Calculated properties

Q: What does r²SCAN give for BaAu4In2Ga (R-3m)?
A: The Ba-5d N(EF) per eV per Ba atom is 0.46, the Au-5d N(EF) per eV per Au atom is 0.075, the In-5s N(EF) per eV per In atom is 0.11, the In-5p N(EF) per eV per In atom is 0.35, the Ga-4s N(EF) per eV per Ga atom is 0.16 and the Ga-4p N(EF) per eV per Ga atom is 0.30.

Task: estimate the r²SCAN result for Ti2CuGa3 (Cm).
Answer: ħω_p (intraband, unscreened) 2.54 eV, smallest principal value of unscreened ħω_p 1.88 eV, lowest plasmon frequency 15.53 eV, αs (opaque sample) 48 %, light transmittance τv of a 10 nm layer 30 % and width of the energy range where the principal components of Re ε differ in sign 0.00 eV

Task: estimate the r²SCAN result for MnFe5 (Amm2).
Answer: volume per atom 12.6 Å3/atom

Task: estimate the r2SCAN+rVV10 result for Rb2CeThS4 (P2/m).
Answer: EFG tensor eigenvalue Vzz for Th 11.5 ×10²¹ V/m², asymmetry parameter η of the Th EFG tensor 0.32, magnitude of e²qQ/h at the Th site 862 MHz and maximum thorium nuclear quadrupole resonance (NQR) frequency 254 MHz

Task: estimate the r²SCAN result for LaNi5Sn2 (Immm).
Answer: width of the energy range where the principal components of Re ε differ in sign 0.00 eV and ⟨ε2^inter⟩ (800–2500 nm) 46

Task: estimate the r2SCAN+rVV10 result for Rb3LiNp3Se8 (R-3m).
Answer: magnetization M 0.00 μ_B/atom

Task: estimate the r2SCAN shifted to the HSE06 gap result for Ba3Yb2MoO9 (P-3m1).
Answer: long-wavelength refractive index 2.07, ε∞ 4.28, RI at 589 nm 2.13, static electronic birefringence 0.005, birefringence value (Δn) at λ = 589 nm 0.008 and Abbe number 22

Task: estimate the HSE06 result for ScOsH5 (Cmcm).
Answer: calculated Eg 2.18 eV

Task: estimate the r²SCAN result for YRu4Ge6 (I-42m).
Answer: bulk modulus 159 GPa

Task: estimate the r²SCAN result for Cu3Ni3Te8 (R-3m).
Answer: mean Bader basin volume V_Bader of Cu 15.6 Å3, mean Bader basin volume V_Bader of Ni 12.4 Å3 and mean Bader basin volume V_Bader of Te 29.6 Å3

Task: estimate the r²SCAN result for SrRh2SnSb (P4/nmm).
Answer: σ_abs/V for a small spherical nanoparticle in water at λ = 400–700 nm 27 μm²/μm³ and σ_abs/V for a small spherical nanoparticle in water at λ = 700–1350 nm 5.8 μm²/μm³

Q: What does r²SCAN give for BaPdPtAl5 (Imm2)?
A: The resistivity–mean free path product along the worst axis is 24.9 ×10⁻¹⁶ Ω m².

Task: estimate the r²SCAN result for Pd3CuGa2 (Ibam).
Answer: real dielectric function ε1(633 nm) -6.8 and imaginary part of the relative permittivity at 633 nm 24

Task: estimate the r²SCAN result for Y2MgPdO6 (P2_1/c).
Answer: mean Bader basin volume V_Bader of Y 12.1 Å3, mean Bader basin volume V_Bader of Mg 4.4 Å3, mean Bader basin volume V_Bader of Pd 10.5 Å3 and mean Bader basin volume V_Bader of O 12.4 Å3

Q: What does r²SCAN give for Sr2PtSn6 (P-3m1)?
A: The volume per atom is 26.9 Å3/atom.

Task: estimate the r2SCAN+rVV10 result for Cu2CdI3Br (Cm).
Answer: EFG tensor eigenvalue Vzz for Br -18.4 ×10²¹ V/m², asymmetry parameter η of the Br EFG tensor 0.39, magnitude of e²qQ/h at the Br site 137 MHz and maximum bromine nuclear quadrupole resonance (NQR) frequency 70.4 MHz

Q: What does r²SCAN give for Y2HfIr4Si3 (P-4m2)?
A: The formation energy from the elements is -1.12 eV/atom.

Task: estimate the r²SCAN result for Heusler Ni2VAl.
Answer: C11 233 GPa, C12 185 GPa and C44 123 GPa

Q: What does r²SCAN give for ZrTi2Ir2In3 (Amm2)?
A: The DOS at the Fermi level (SOC included) is 0.25 per eV per atom.

Q: What does r²SCAN give for NbWB3 (Cmcm)?
A: The real dielectric function ε1(633 nm) is -15 and the imaginary part of the relative permittivity at 633 nm is 25.

Q: What does r²SCAN give for Ag3PSe4 (P-43n)?
A: The mean Bader basin volume V_Bader of Ag is 22.8 Å3, the mean Bader basin volume V_Bader of P is 15.0 Å3 and the mean Bader basin volume V_Bader of Se is 27.0 Å3.

Task: estimate the r²SCAN result for La2Al3 (Fdd2).
Answer: ħω_p (intraband, unscreened) 2.08 eV, smallest principal value of unscreened ħω_p 1.60 eV, lowest plasmon frequency 12.37 eV, −Re(ε)/Im(ε) at a wavelength of 633 nm 0.11, αs (opaque sample) 40 % and light transmittance τv of a 10 nm layer 20 %

Task: estimate the r2SCAN+rVV10 result for RbMgRhCl6 (P312).
Answer: effective mass of conduction electrons within the a–b plane 10 m0 and electron effective mass me* along the c direction 8.8 m0

Q: What does r2SCAN shifted to the HSE06 gap give for KZn4As3 (R-3m)?
A: The long-wavelength refractive index is 3.32, the ε∞ is 11.0, the RI at 589 nm is 4.08, the static electronic birefringence is 0.300, the birefringence value (Δn) at λ = 589 nm is 0.380 and the photon energy at which the direct absorption coefficient reaches 1 μm⁻¹ is 1.52 eV.

Task: estimate the r2SCAN+rVV10 result for C5H16Cl2O9P2Zn (P-1).
Answer: K/G 2.03, compressional wave velocity 3.59 km/s, transverse acoustic velocity 1.95 km/s, average acoustic velocity 2.18 km/s, θD 303 K and κ_min 0.91 W/(m K)

Q: What does r²SCAN give for CuPtAsS2 (Cmc2_1)?
A: The mean Bader basin volume V_Bader of Cu is 13.0 Å3, the mean Bader basin volume V_Bader of Pt is 18.0 Å3, the mean Bader basin volume V_Bader of As is 16.1 Å3 and the mean Bader basin volume V_Bader of S is 20.2 Å3.

Task: estimate the r2SCAN+rVV10 result for C10H11Cl2NO2 (Pc).
Answer: formation energy from the elements -0.15 eV/atom

Task: estimate the r2SCAN+rVV10 result for Tl3La3US8 (R-3m).
Answer: effective mass of conduction electrons within the a–b plane 18 m0 and electron effective mass me* along the c direction 49 m0

Task: estimate the r²SCAN result for MnPd6Te (P4/mmm) (remark: metallic, and in good metals electrons carry most of the heat).
Answer: K/G 3.62, compressional wave velocity 4.41 km/s, transverse acoustic velocity 1.98 km/s, average acoustic velocity 2.24 km/s, θD 266 K and κ_min 0.74 W/(m K)

Task: estimate the r2SCAN+rVV10 result for C15H13Br2MnN3 (P-1).
Answer: max. atomic-sphere spin moment ms 4.22 μB

Task: estimate the r²SCAN result for SrAl2Sb2O7 (R32).
Answer: modulus of rigidity (G) 27.5 GPa, Young's modulus 72.2 GPa, Poisson ratio (ν) 0.31, density 4.26 g/cm3, bulk modulus (K) 63.1 GPa and elastic anisotropy index Aᵁ 0.96

Task: estimate the r²SCAN result for TaPdAl2 (P4/mmm).
Answer: DOS at the Fermi level (SOC included) 0.39 per eV per atom